When AgBa2BiO6 [Fm-3m, cubic] is calculated with r²SCAN+rVV10, the density is 7.71 g/cm³, the energy above competing phases is 37 meV/atom, the cohesive energy is 4.46 eV/atom and the states at Fermi level is 0.24 per eV per atom.

We ran r2SCAN on Al8CaNi7 [R3m, rhombohedral] and found that its density is 5.01 g/cm³, its energy above competing phases is 42 meV/atom, its cohesive energy is 4.55 eV/atom and its states at Fermi level is 0.45 per eV per atom.

When Cl8GeH8S8Zn7 [P1, triclinic] is calculated with r2SCAN, the density is 2.70 g/cm³, the energy above competing phases is 21 meV/atom and the cohesive energy is 2.86 eV/atom.

We ran r²SCAN+D4 on Mo3Ta2Te10 [C2/m, monoclinic] and found that its density is 8.05 g/cm³, its energy above competing phases is 25 meV/atom and its states at Fermi level is 0.31 per eV per atom.

When N3NbSc2 [I4/mmm, tetragonal] is calculated with LAK, the density is 5.52 g/cm³ and the states at Fermi level is 0.28 per eV per atom.

We ran r2SCAN on C13Ti3W10 [P-6, hexagonal] and found that its density is 13.03 g/cm³, its energy above competing phases is 256 meV/atom, its cohesive energy is 7.54 eV/atom and its states at Fermi level is 0.46 per eV per atom.

We ran PBEsol on LaPd6ThS8 [Pm-3] and found that its density is 7.08 g/cm³ and its states at Fermi level is 0.29 per eV per atom.

We ran r²SCAN+rVV10 on Cd2Cu9Mg4O18Sb3 [C2/m, monoclinic] and found that its density is 5.73 g/cm³, its energy above competing phases is 33 meV/atom and its cohesive energy is 4.47 eV/atom.

Measurements on STl2 (R-3) find a density of 8 g/cm³ (288 to 298 K) and a cohesive energy of 2.52 eV per atom (heats of formation). We ran r²SCAN+rVV10 on STl2 [Fd-3m, cubic] and found that its density is 8.12 g/cm³, its energy above competing phases is 13 meV/atom and its cohesive energy is 3.00 eV/atom.

We ran r²SCAN+U on Cu2Ti5O11 [P-1] (no spin) and found that its density is 3.84 g/cm³.

We ran r2SCAN on Ta13S2 [I4/mmm] and found that its density is 14.97 g/cm³, its cohesive energy is 7.57 eV/atom and its states at Fermi level is 0.872 per eV per atom.

We ran HSE06 on BeF48Mn16Sr7 [Cm, monoclinic] and found that its density is 3.62 g/cm³ and its energy above competing phases is 53 meV/atom.

We ran HSE06 on K2LaTh5O11N [Pm] and found that its density is 7.97 g/cm³.

When C2LaN9Zr4 [R3m, rhombohedral] is calculated with r2SCAN, the density is 5.09 g/cm³, the energy above competing phases is 66 meV/atom and the cohesive energy is 6.64 eV/atom.

We ran r²SCAN+rVV10 on Bi2KLaO2Ti2 [P4/nmm, tetragonal] and found that its density is 6.85 g/cm³, its energy above competing phases is 64 meV/atom, its cohesive energy is 5.04 eV/atom and its states at Fermi level is 0.09 per eV per atom.

We ran r2SCAN on Cu5LiO12Pt6 [P2/m, monoclinic] and found that its density is 9.95 g/cm³, its energy above competing phases is 22 meV/atom and its states at Fermi level is 0.20 per eV per atom.

We ran r²SCAN+U on MoO7Si2 [Ima2, orthorhombic] and found that its density is 2.89 g/cm³ and its energy above competing phases is 43 meV/atom.

Experimentally, MgO (Fm-3m) has a cohesive energy of 242 kcal/mol (heat of vaporization). Experimentally, MgO (magnesia, Fm-3m) has a density of 3.58 g/cm³. We ran r2SCAN on h-MgO and found that its density is 3.04 g/cm³, its energy above competing phases is 62 meV/atom and its cohesive energy is 5.19 eV/atom.

We ran r2SCAN on BeO3Zn2 [Imm2, orthorhombic] and found that its density is 5.23 g/cm³, its energy above competing phases is 63 meV/atom and its cohesive energy is 4.54 eV/atom.

As measured, SnTe (Fm-3m) has a density of 6.48 g/cm³ and a cohesive energy of 568 kJ/mol (heats of formation). We ran r²SCAN+rVV10 on SnTe [Pnma, orthorhombic] and found that its density is 6.31 g/cm³, its energy above competing phases is 14 meV/atom and its cohesive energy is 3.22 eV/atom.

We ran r2SCAN on CsTi2W8Si20N40 [Pm] and found that its density is 4.95 g/cm³, its energy above competing phases is 24 meV/atom and its states at Fermi level is 0.07 per eV per atom.

We ran r²SCAN+rVV10 on Ba3Bi3La2 [P63/mcm, hexagonal] and found that its density is 6.96 g/cm³, its energy above competing phases is 82 meV/atom, its cohesive energy is 3.87 eV/atom and its states at Fermi level is 0.18 per eV per atom.

We ran r2SCAN on Ir2O9Sr5 [P321, trigonal] and found that its density is 6.95 g/cm³, its energy above competing phases is 22 meV/atom and its cohesive energy is 5.33 eV/atom.

When HfO6Ti2 [P321, trigonal] is calculated with r²SCAN+rVV10, the density is 6.30 g/cm³, the energy above competing phases is 20 meV/atom and the cohesive energy is 7.26 eV/atom.